DFT results

Calculations on the reaction O-H* + HfCl4 → O-HfCl3* + HCl on disordered RuO2 layer on Ru(0001), with 3.8 OH per nm² (a model of ruthenium's native oxide) (A = 1.57 nm² per cell) with optB88-vdW//r2SCAN+rVV10 (remark: r2SCAN+rVV10 missed its lab check on barriers; a structure isn't fully relaxed; includes a change of the surface's moments; its electronic state is in doubt; one patch of a glass that a learned potential made) yield an activation barrier from the adsorbed state of 1.01 eV.

Calculations on the gas-phase dissociative electron attachment e⁻ + Zr(NEtMe)3 → Zr(NEtMe)2 + NEtMe⁻ with ωB97M-V//ωB97X-D3(BJ) (remark: not checked against measurements; a ground state's spin is unsure; spin-contaminated) yield a thermodynamic energy threshold E_thr at 0 K of 3.23 eV.

Calculations on the aqueous cleavage of the Si-O bond of SiF3-OSiH3 (a cluster model of SiO2) by H3PO4 (3 further explicit waters, etchant at 1 mol/L, associative path) with DLPNO-CCSD(T)/CBS//B3LYP-D4 plus ωB97M-V/SMD solvation (remark: this method missed its lab check) yield a complexation free energy at 25 °C (reactant complex minus separated reactants) of 34.7 kJ mol⁻¹, a Gibbs free energy at 25 °C of adduct intermediate Int1 referenced to the infinitely separated reactants of 33.8 kJ mol⁻¹, a G_rel(TS2) at 25 °C (Si–O bond making, isolated reactants = 0) of 41.9 kJ mol⁻¹, a G_rel of intermediate 2 (adduct, 25 °C, reference: reactants at infinite separation) of 30.5 kJ mol⁻¹, a relative Gibbs energy of intermediate 3 (adduct, 25 °C, separated reactants = 0) of 36.9 kJ mol⁻¹ and a free energy of the fourth transition state (Si–O bond breaking with hydrogen transfer) with respect to the isolated reactants at 25 °C of 67.0 kJ mol⁻¹.

Calculations on the reaction Ni(dmap)2* → Ni(dmap)* + dmap* on Al/Ni-terminated NiAl(110) (dmap: 1-dimethylamino-2-propoxide) with optB88-vdW//rev-vdW-DF2 (remark: this method puts whole depositions too far uphill) yield a reaction energy relative to isolated adsorbed species, without coadsorbate interactions of -1.29 eV.

With ωB97M-V//PBE0-D3(BJ), we obtain for the gas-phase reaction Al(C2H5)Br2 → Al(C2H5)Br + Br (remark: not checked against measurements) a molar enthalpy of reaction at 298 K of 422.2 kJ mol⁻¹.

Calculations on a surface Si atom (bonded to H, 4 Ni and Si; 0.1 Å above the adsorbate-free surface's top heavy atom; one of 2 alike) beside reacted H2Se (split into Se (on Ni and Si) and 2 × H (on Si)) on clean NiSi(010) surface (indexed in Pnma with b as the shortest axis) (at a coverage of 0.89/nm²) with r2SCAN on r2SCAN+rVV10 geometries (remark: the thin slab distorts; the surface is metastable, as it has a lower form; other products may be lower) yield a ground-state partial charge on Si from Bader analysis of 0.87 e, a QTAIM charge of Si in the presence of the core hole, including the hole's charge of -0.06 e and a range (max − min) of Si 2p3/2 shifts over like atoms in the initial-state approximation of 0.09 eV.

Calculations on dissociative electron capture by gaseous AlCl2(NSi2H6) to give AlCl(NSi2H6)⁻ and atomic chlorine with PBE0-D3(BJ)//ωB97X-D3(BJ) (remark: not checked against measurements) yield a thermodynamic energy threshold E_thr at 0 K of 2.80 eV.

Calculations on a Zn atom (with a share of the trapped electrons; neighbours O at 2.02, 2.05 and 2.09 Å; nearest metal Ga at 2.38 Å; 1.51 Å from the defect) at an O vacancy (charge 0; the missing O was bonded to 1 In, 1 Ga and 2 Zn; nearest metals Zn at 1.5 Å, Ga at 2.0 Å, Zn at 2.3 Å, In at 2.9 Å and Ga at 3.3 Å) in am-InGaZnO4 with LAK on r2SCAN geometries (remark: such values missed their lab check; a learned potential made the glass; the sign means little, as η is near 1) yield a ⁶⁷Zn quadrupolar coupling constant C_Q of 20.5 MHz and a ηQ of 0.88.